Calculated properties

Calculations on a Ga atom (neighbours O at 1.87, 1.87 and 1.87 Å; nearest metal Ga at 2.75 Å; 4.92 Å from the defect) with the most spin in its sphere at an O vacancy (charge +1; the missing O was bonded to 3 Ga; nearest metals Ga at 1.5 Å, Ga at 2.2 Å, Ga at 2.6 Å, Zn at 3.3 Å and Ga at 3.3 Å) in amorphous Ga-Zn-O with Ga:Zn = 2:1 with LAK on r2SCAN geometries (remark: not checked against measurements; a learned potential made the glass; the isotropic part lacks core polarization; this form is never the stable one in HSE06) yield an A_iso(⁶⁹Ga) of 1557 MHz, a ⁶⁹Ga hyperfine tensor principal component with the smallest absolute value of 1490 MHz, an intermediate-magnitude principal value of the ⁶⁹Ga hyperfine tensor of 1490 MHz and a principal ⁶⁹Ga hyperfine coupling constant of largest magnitude of 1690 MHz.
With r2SCAN meta-GGA, we obtain for a Ga atom (neighbours O at 1.86, 1.93, 1.96 and 2.04 Å; nearest metal Zn at 2.90 Å; 1.7 Å from the defect) at an O vacancy (charge +1; the missing O was bonded to 3 In and 1 Ga; nearest metals Ga at 1.7 Å, In at 2.2 Å, In at 2.5 Å, In at 2.9 Å and In at 3.4 Å) in amorphous oxide with a metal composition of In:Ga:Zn = 3:1:1 (remark: not checked against measurements; a learned potential made the glass; this method's Ga and In couplings were 30 to 70% too small in two measured radicals; the isotropic part lacks core polarization; this form is never the stable one in HSE06) an A_iso(⁶⁹Ga) of 768 MHz, a ⁶⁹Ga hyperfine tensor principal component with the smallest absolute value of 729 MHz, an intermediate-magnitude principal value of the ⁶⁹Ga hyperfine tensor of 730 MHz and a principal ⁶⁹Ga hyperfine coupling constant of largest magnitude of 844 MHz.